{"compound": "loss of one I atom from adsorbed TiI4 to the surface, forming TiI3* and I*, on Si-terminated TiSi2 (C54) (111)", "method": "optB88-vdW//rev-vdW-DF2", "remark": "this method puts whole depositions too far uphill", "reaction energy (each species adsorbed separately) [eV]": -0.58}
{"compound": "amorphous SiO2 surface bearing 4.1 OH groups per nm²", "system": "reaction OH* + Si(OH)(OtBu)3 → C12H27O4Si* + H2O (Si(OH)(OtBu)3 = tris(tert-butoxy)(hydroxy)silane), 1.45 nm² of surface per supercell", "method": "rev-vdW-DF2//r²SCAN+rVV10", "remark": "not checked against measurements; one patch of a glass that a learned potential made; the slab has a lower form", "reaction energy (from the separated reactants to the adsorbed products) [eV]": -1.39, "reaction energy (from the separated reactants to the separated products) [eV]": -0.74, "reaction energy (from the separated reactants to the separated products, with the surface annealed) [eV]": -0.85, "desorption energy of the gaseous product [eV]": 0.65}
{"compound": "clean Mo(110)", "system": "reaction Hf(NMe2)4 → Hf(NMe2)3* + NMe2* (Hf(NMe2)4 = tetrakis(dimethylamido)hafnium) at a full inhibitor layer of trimethoxy(propyl)silane (bound by Si(nPr)(OMe)3 → SiC5H13O2* + CH2O* + ½ H2; 2.0 per nm²), 1.54 nm² of surface per supercell", "method": "optB88-vdW//r²SCAN+rVV10", "remark": "not checked against measurements; the inhibitors move aside, over an unknown barrier", "reaction energy (from the separated reactants to the adsorbed products) [eV]": -0.28}
{"compound": "the reaction CHCHCHCH* → CHCHCHC* + H* on Ru(0001)", "method": "r²SCAN+rVV10//rev-vdW-DF2", "remark": "not checked against measurements", "reaction energy (each species adsorbed separately) [eV]": -0.41}